First-principles data

rev-vdW-DF2//r2SCAN+rVV10 gives the reaction Zr(NMe2)4 → C8H23N4Zr* + H* (by C-H scission; Zr(NMe2)4 = tetrakis(dimethylamido)zirconium) at a full inhibitor layer of butanethiol (bound by BuSH → C4H9S* + ½ H2; 6.1 per nm²), less one molecule per cell, on bare W(110) surface (cell footprint 1.48 nm²) (remark: not checked against measurements; from a constrained structure, not a true saddle; the reference layer relaxed to a lower form) a TS energy relative to separated reactants of 3.81 eV, a surface reaction barrier starting from the adsorbed state of 4.40 eV and a change in transition-state energy due to the inhibitor (inhibited − uninhibited, most favorable site on each) of 7.02 eV. transition-state theory on r2SCAN+rVV10 predicts that the reaction Ru(EtCp)2 → C14H17Ru* + H* (by C-H scission, and then H2O leaves to the gas; Ru(EtCp)2 = bis(ethylcyclopentadienyl)ruthenium) at a full inhibitor layer of (dimethylamino)trimethylsilane (bound by SiMe3(NMe2) + H* → SiC3H9* + C2H7N; 2.8 per nm²) on OH-covered wurtzite CoO(0001) (5.7 bridging OH/nm²) as a model for the native oxide on Co (at a gas pressure of 10 Pa, in a 1.40 nm² simulation cell) (remark: not checked against measurements; from a constrained structure, not a true saddle; the highest top is that of the by-product's leaving; the true top may be higher; with estimated vibrations) has a log10 of the site-normalized net reaction rate in s⁻¹ at 150 °C, with competing channels neglected of -29.1, a log10 of the site-normalized net reaction rate in s⁻¹ at 250 °C, with competing channels neglected of -23.7 and a log10 of the site-normalized net reaction rate in s⁻¹ at 350 °C, with competing channels neglected of -20.1. optB88-vdW//r2SCAN+rVV10 gives the reaction CCTBA → Co2(CO)5(C6H10)* + CO* (CCTBA = dicobalt hexacarbonyl tert-butylacetylene) at a full inhibitor layer of aniline (bound by aniline → C6H6N* + ½ H2; 1.9 per nm²) on bare Ru(0001) surface (cell footprint 1.57 nm²) (remark: not checked against measurements; from a constrained structure, not a true saddle; the top may be a constrained point on the way into the layer) a TS energy relative to separated reactants of -1.01 eV and a change in transition-state energy due to the inhibitor (inhibited − uninhibited, most favorable site on each) of 4.47 eV. transition-state theory on r2SCAN+rVV10 gives the reaction Hf(NMe2)4 → C8H23HfN4* + H* (by C-H scission, on the surface's metal atoms; Hf(NMe2)4 = tetrakis(dimethylamido)hafnium) at a full inhibitor layer of aniline (bound by aniline → C6H6N* + ½ H2; 3.9 per nm²), less one molecule per cell, on Mo(110) with a (2×1) array of threefold-coordinated O adatoms at a coverage of 0.5 ML (at a gas pressure of 10 Pa, in a 1.82 nm² simulation cell) (remark: not checked against measurements; assumes that the H is carried off; with estimated vibrations) a log10 of the site-normalized net reaction rate in s⁻¹ at 150 °C, with competing channels neglected of -3.8, a log10 of the site-normalized net reaction rate in s⁻¹ at 250 °C, with competing channels neglected of -4.5 and a log10 of the site-normalized net reaction rate in s⁻¹ at 350 °C, with competing channels neglected of -5.0.